Ho4Se3 (R-3m), (01-18) surface | r²SCAN+rVV10 | surface energy per unit area: 0.8 J m⁻²
ZnSc2S4 (Fd-3m), (100) surface | r²SCAN (remark: may be polar) | surface energy per unit area: 0.8 J m⁻²
Ta2Mo5 (R-3m, no. 166), (21-37)-oriented surface | r²SCAN | surface energy per unit area: 3.2 J m⁻²
Ti4TaGe3 (P-31m, no. 162), (10-10)-oriented surface | r²SCAN | surface energy per unit area: 2.1 J m⁻²
HfSn15O32 (Fmmm, no. 69), (010)-oriented surface | r²SCAN | surface energy per unit area: 1.4 J m⁻²
Cs16Hg7CdI8Br24 (Cm, no. 8), (22-1)-oriented surface | r²SCAN | surface energy per unit area: 0.1 J m⁻²
Ga15PN16 (Im-3m, no. 229), (100)-oriented surface | r²SCAN | surface energy per unit area: 0.8 J m⁻²
perovskite calcium ruthenium trioxide, (201)-oriented surface | r²SCAN | surface energy per unit area: 1.4 J m⁻²
Mg5Ag3 (I4/mcm, no. 140), (411)-oriented surface | r²SCAN | surface energy per unit area: 0.9 J m⁻²
LaPdAs (P63/mmc), (20-23) surface | r²SCAN | surface energy per unit area: 1.1 J m⁻²
Cu5FeO8 (F-43m, no. 216), (100)-oriented surface | r²SCAN+U+rVV10 (remark: may be polar) | surface energy per unit area: 1.1 J m⁻²
spinel copper thiochromite, (100)-oriented surface | r²SCAN | surface energy per unit area: 0.7 J m⁻²
cubic Hf3N4 (I-43d), (211) surface | r²SCAN (remark: may be polar) | surface energy per unit area: 2.2 J m⁻²
gadolinium aluminum garnet (GAG), (110)-oriented surface | r²SCAN | surface energy per unit area: 1.8 J m⁻²
Ta3W (Immm), (112) surface | r²SCAN | surface energy per unit area: 2.8 J m⁻²
La2TlN (Cmcm), (151) surface | r²SCAN | surface energy per unit area: 0.8 J m⁻²
AgHgBr3 (Cmc21, no. 36), (150)-oriented surface | r²SCAN+D4 | surface energy per unit area: 0.2 J m⁻²
TiNbN2 (P4/mmm, no. 123), (001)-oriented surface | r²SCAN+rVV10 | surface energy per unit area: 1.8 J m⁻²
BaHg12Cd11O24 (C2/m, no. 12), (33-2)-oriented surface | r²SCAN | surface energy per unit area: 0.4 J m⁻²
Ti5Se (C2/m, no. 12), (001)-oriented surface | r²SCAN | surface energy per unit area: 1.0 J m⁻²
W11Al4 (P-1), (1-12) surface | r²SCAN | surface energy per unit area: 2.9 J m⁻²
stannite AZTS, (110)-oriented surface | r²SCAN+rVV10 | surface energy per unit area: 0.6 J m⁻²
CsNbN2 (Fd-3m), (100) surface | r²SCAN+rVV10 | surface energy per unit area: 1.5 J m⁻²
BaCu3Sb2 (C2/m, no. 12), (001)-oriented surface | r²SCAN | surface energy per unit area: 0.5 J m⁻²
Hf3Si2 (P4/mbm, no. 127), (100)-oriented surface | GGA-PBEsol | surface energy per unit area: 2.4 J m⁻²
HfZrN (Pmn21), (011) surface | r²SCAN | surface energy per unit area: 2.2 J m⁻²
Heusler LuPd2In, (331)-oriented surface | r²SCAN | surface energy per unit area: 1.4 J m⁻²
LiHfAl6 (P4/mmm, no. 123), (111)-oriented surface | r²SCAN | surface energy per unit area: 1.3 J m⁻²
chalcopyrite lithium gallium ditelluride, (102)-oriented surface | r²SCAN | surface energy per unit area: 0.3 J m⁻²
ZrTaTc2 (Fm-3m, no. 225), (110)-oriented surface | r²SCAN | surface energy per unit area: 2.7 J m⁻²
SiBr2Cl2 (P21/c), (101) surface | r²SCAN+rVV10 | surface energy per unit area: 0.1 J m⁻²
LiCoAs (P4/nmm), (001) surface, no spin | r²SCAN+rVV10 | surface energy per unit area: 0.6 J m⁻²